Computed values

Q: What does r2SCAN give for C on the N site complexed with Ge on the Si site (C_{N}–Ge_{Si}) in beta-silicon nitride (charge -1, on the N site with 3 Si at 1.73 to 1.74 Å, atom: C with 2 Si at 1.73 Å and 1 Ge at 1.80 Å, part of the defect)?
A: The C Bader charge q (ground state) is -2.41 e.

Q: What does r2SCAN on r2SCAN+rVV10 geometries give for a C atom (bonded to 3 H and C; 4.0 Å above the adsorbate-free surface's top heavy atom) of intact adsorbed Si(OEt)4 on bare RuAl(110) (coverage 1.00 per nm²) (remark: at best metastable, as a reacted form is lower)?
A: The ground-state q_Bader(C) is 0.05 e.